Computed values

| compound | theory | activation energy from the adsorbed reactant [eV] | transition-state energy relative to the gas-phase reactant [eV] |
|---|---|---|---|
| the reaction BHF2* → BF2* + H* on Mo(110) | RPBE//rev-vdW-DF2 | 0.13 | -0.40 |